DFT results

Si vacancy near the interface of SiO2 on the (1-100) face of 4H-SiC, interface 2, site 1.1 Å inside 4H-SiC, with 3 C and 1 O nearest neighbours bonded / HISS (remark: one site in one model; includes a wider rearrangement of the stack; its rebonding leaves an atom further out short of a bond; not converged with the cell's size; a broken-symmetry spin state; the same calculation in HSE06 missed its lab check) / effective correlation energy U for defect charge q = -2: 0.62 eV / effective correlation energy U for defect charge q = -3: 1.00 eV